Calculated properties

[r2SCAN] BaSrCmNbO6 (space group P-1, triclinic): nearest neighbours (Nb–O) = 1.99 Å, nearest neighbours (Cm–O) = 2.31 Å, nearest neighbours (Sr–O) = 2.55 Å, nearest neighbours (Ba–O) = 2.68 Å
[r2SCAN] LaEu2PdPt2Pb3 (space group Amm2, orthorhombic): nearest neighbours (Pd–Pb) = 2.88 Å, nearest neighbours (Pt–Pb) = 2.97 Å, nearest neighbours (La–Pt) = 3.07 Å, nearest neighbours (Eu–Pt) = 3.16 Å